{"formula": "BeSrSbH", "sg": "P3m1", "xc": "r2SCAN+D4", "volume per atom [Å³ per atom]": 19.0}
{"formula": "InKSe", "sg": "Cmcm", "xc": "DFT-PBEsol", "volume per atom [Å³ per atom]": 30.8}
{"formula": "ZrOSe", "sg": "P4/nmm", "xc": "PET-OMAD-S (machine-learned potential)", "volume per atom [Å³ per atom]": 14.6}
{"formula": "Zr2GeAsTe2", "sg": "P-4m2", "xc": "vdW-DF3-opt1", "volume per atom [Å³ per atom]": 21.7}